DFT results

formula & space group & system & method & remark & result \\
\hline
w-AlN & - & Pt at an interstitial site, neutral, 1e20 defects/cm³, averaged over directions & r2SCAN + T-matrix and Boltzmann transport & this method missed its lab check & lattice thermal conductivity at 300 K with a boundary scattering length of 20 nm 24.2 W/(m K); lattice thermal conductivity at 300 K with a boundary scattering length of 100 nm 43.0 W/(m K); lattice thermal conductivity at 300 K with a boundary scattering length of 1000 nm 57.3 W/(m K) \\
zinc-blende CSi & - & Au incorporated on the C sublattice, charge +1, no free-carrier scattering & r2SCAN + T-matrix and Boltzmann transport & this method missed its lab check on dopants that give free carriers; the defect's scattering is probably a little low; rough, as it's largely extrapolated to long waves; rough, as its electronic state depends on the k-points & κph (T = 300 K, n_def = 1 × 10²¹ cm⁻³) 36.6 W/(m K) \\
corundum-type Ga₂O₃ & - & La incorporated on the Ga sublattice, neutral, La relaxed off the site, averaged over directions & HSE06 (partly with r2SCAN force constants) + T-matrix and Boltzmann transport & the same calculation in r2SCAN missed its lab check; the change in the bonds probably reaches beyond the atoms calculated & lattice heat conductivity for 1 × 10¹⁷ defects per cubic centimetre at 300 K 14.7 W/(m K); phononic thermal conductivity at 300 K with 1 × 10¹⁸ defects per cubic centimeter 14.6 W/(m K); phonon thermal conductivity at 300 K and a defect density of 1 × 10¹⁹ cm⁻³ 14.3 W/(m K); phonon thermal conductivity at 300 K and a defect density of 1 × 10²⁰ cm⁻³ 12.1 W/(m K); κph (T = 300 K, n_def = 1 × 10²¹ cm⁻³) 7.36 W/(m K) \\
GaInO₄Zn & R3m, rhombohedral & Y incorporated on the Zn sublattice, ordered model, charge +1, no free-carrier scattering, 1e20 defects/cm³ & PBEsol (partly with r2SCAN force constants) + T-matrix and Boltzmann transport & the same calculation in r2SCAN missed its lab check on dopants that give free carriers; the defect's scattering is probably a little low; the real, disordered material conducts heat much less well & κph(300 K) along c 14.2 W/(m K) \\
beta-N₄Si₃ & - & Bi incorporated on the Si sublattice, charge -1, Bi relaxed off the site, like an interstitial beside a vacancy, no free-carrier scattering, 1e20 defects/cm³ & PBEsol (partly with r2SCAN force constants) + T-matrix and Boltzmann transport & the same calculation in r2SCAN missed its lab check on dopants that give free carriers; the defect's scattering is probably a little low; this method makes the pure crystal's conductivity far too high & lattice thermal conductivity perpendicular to the c axis at 300 K 33.7 W/(m K); κph(300 K) along c 63.3 W/(m K) \\
α-Al₂O₃ & R-3c, rhombohedral & Hf incorporated on the Al sublattice, charge -1, no free-carrier scattering, 1e20 defects/cm³ & r2SCAN + T-matrix and Boltzmann transport & this method missed its lab check on dopants that give free carriers; the defect's scattering is probably a little low; may not be converged in the phonon mesh & lattice thermal conductivity perpendicular to the c axis at 300 K 23.3 W/(m K); κph(300 K) along c 24.0 W/(m K) \\
diamond-cubic Ge & Fd-3m & Er on Ge's site, charge +1, Er relaxed off the site, no free-carrier scattering & r2SCAN + T-matrix and Boltzmann transport & this method missed its lab check on dopants that give free carriers; rough, as it's largely extrapolated to long waves; rough, as its electronic state depends on the k-points; sensitive to a small gap between the defect's levels; its structure depends on the supercell's size & κph (T = 300 K, n_def = 1 × 10²¹ cm⁻³) 7.72 W/(m K) \\
zinc-blende Ge₀.₅Si₀.₅ & - & Au incorporated on the Si sublattice, ordered model, charge +1, no free-carrier scattering, 1e20 defects/cm³ & HSE06 (partly with r2SCAN force constants) + T-matrix and Boltzmann transport & the same calculation in r2SCAN missed its lab check on dopants that give free carriers; rough, as its electronic state depends on the k-points; the real, disordered material conducts heat much less well; rough, as an atom is too loosely held to be harmonic; the force constants are rough & lattice thermal conductivity at 300 K with a boundary scattering length of 20 nm 6.64 W/(m K); lattice thermal conductivity at 300 K with a boundary scattering length of 100 nm 11.2 W/(m K); lattice thermal conductivity at 300 K with a boundary scattering length of 1000 nm 14.1 W/(m K) \\
wurtzite ZnO & P63mc & C on O's site, charge +4, C relaxed off the site, like an interstitial beside a vacancy, no free-carrier scattering, 1e20 defects/cm³, averaged over directions & r2SCAN + T-matrix and Boltzmann transport & this method missed its lab check on dopants that give free carriers; the defect's scattering is probably a little low; rough, as an atom is too loosely held to be harmonic & lattice thermal conductivity at 300 K with a boundary scattering length of 20 nm 6.73 W/(m K); lattice thermal conductivity at 300 K with a boundary scattering length of 100 nm 9.55 W/(m K); lattice thermal conductivity at 300 K with a boundary scattering length of 1000 nm 11.4 W/(m K) \\
monoclinic O₂Zr & P2₁/c, monoclinic & vacancy on O's site, threefold O site, neutral, 1e20 defects/cm³, averaged over directions & PBEsol (partly with r2SCAN force constants) + T-matrix and Boltzmann transport & the same calculation in r2SCAN missed its lab check; the change in the bonds probably reaches beyond the atoms calculated; the host's anharmonic force constants fit less well than usual; a lower structure may have been missed; this charge state may not be the stable one & lattice thermal conductivity at 300 K with a boundary scattering length of 20 nm 4.78 W/(m K); lattice thermal conductivity at 300 K with a boundary scattering length of 100 nm 6.84 W/(m K); lattice thermal conductivity at 300 K with a boundary scattering length of 1000 nm 8.87 W/(m K) \\